{"compound": "NiAl", "space_group": "Pm-3m", "system": "Hf migration by the vacancy mechanism, on Al's site, paired with a vacancy of Al", "method": "r²SCAN", "net Bader charge of the Hf atom in the transition state [e]": 1.52, "magnetic moment of Hf at the transition state [Bohr magnetons]": 0.0, "V_rel (saddle point) [Å^3]": 8.8, "minimum Hf-Ni distance at the transition state [Å]": 2.51, "minimum Hf-Al distance at the transition state [Å]": 2.87}